First-principles data

- Hf4SeS3Te4, sheet: rSCAN (remark: doubtful: it includes the strain energy of another functional's geometry) enthalpy of mixing from the two-dimensional end members HfSeTe and HfSTe of the same structure type -1.264 meV atom⁻¹